{"formula": "SnSi2O6", "sg": "C222, orthorhombic", "case": "+0.8% equibiaxial strain in (001)", "xc": "rigid-ion Morse (force field)", "strain energy per atom [meV atom⁻¹]": 0.635, "mean biaxial stress (tension positive) [GPa]": 0.753}
{"formula": "AgCu2Sb", "sg": "P3m1, trigonal", "case": "-1.5% uniaxial strain parallel to [11-20]", "xc": "MACE-MPA-0 (machine-learned potential)", "strain energy per atom [meV atom⁻¹]": 0.348, "applied uniaxial stress (σ > 0 for tension) [GPa]": -0.418}
{"formula": "HfSi5N8", "sg": "I-4", "case": "+1.6% uniaxial strain along [001]", "xc": "PBEsol", "strain energy per atom [meV atom⁻¹]": 1.075, "applied uniaxial stress (σ > 0 for tension) [GPa]": 2.114}
{"formula": "NaCrP2S7", "sg": "C2, monoclinic", "case": "-1.2% equibiaxial strain in (001)", "xc": "PET-OMat-S (machine-learned potential)", "strain energy per atom [meV atom⁻¹]": 1.345, "mean biaxial stress (tension positive) [GPa]": -0.741}
{"formula": "BaSrHf2O6", "sg": "Fm-3m", "case": "-1.5% biaxial strain in the (001) plane", "xc": "PET-OMAD-S (machine-learned potential)", "strain energy per atom [meV atom⁻¹]": 7.922, "mean biaxial stress (tension positive) [GPa]": -6.231}
{"formula": "FePtNi", "sg": "P3m1, trigonal", "case": "+2% equibiaxial strain in (0001)", "xc": "PET-OMat-S (machine-learned potential)", "strain energy per atom [meV atom⁻¹]": 11.68, "mean biaxial stress (tension positive) [GPa]": 6.599}
{"formula": "CoNi3Si8", "sg": "Pm-3m", "case": "-0.75% biaxial strain in the (001) plane", "xc": "MACE-MPA-0 (machine-learned potential)", "strain energy per atom [meV atom⁻¹]": 0.911, "mean biaxial stress (tension positive) [GPa]": -1.476}
{"formula": "Mn2AlB2 MAB phase", "sg": "Cmmm", "case": "-1.2% uniaxial strain along [100]", "xc": "CHGNet 0.3.0 (machine-learned potential)", "strain energy per atom [meV atom⁻¹]": 0.796, "applied uniaxial stress (σ > 0 for tension) [GPa]": -2.328}
{"formula": "SnGeN2", "sg": "Ima2, orthorhombic", "case": "-1.5% equibiaxial strain in (010)", "xc": "PET-OMat-S (machine-learned potential)", "strain energy per atom [meV atom⁻¹]": 4.331, "mean biaxial stress (tension positive) [GPa]": -3.356}
{"formula": "Ta2W2Se7Te", "sg": "P1", "case": "+1.6% uniaxial strain along [001]", "xc": "r2SCAN+D3(BJ)", "strain energy per atom [meV atom⁻¹]": 1.386, "applied uniaxial stress (σ > 0 for tension) [GPa]": 1.804}
{"formula": "Au3In4Sn2", "sg": "P-3m1, trigonal", "case": "+2.25% [0001] uniaxial strain, lateral dimensions fixed", "xc": "PET-OMat-S (machine-learned potential)", "strain energy per atom [meV atom⁻¹]": 2.200, "applied uniaxial stress (σ > 0 for tension) [GPa]": 1.256}
{"formula": "InGa2PAs2", "sg": "P3m1, trigonal", "case": "+3% uniaxial strain parallel to [11-20]", "xc": "r2SCAN", "strain energy per atom [meV atom⁻¹]": 6.628, "applied uniaxial stress (σ > 0 for tension) [GPa]": 2.922}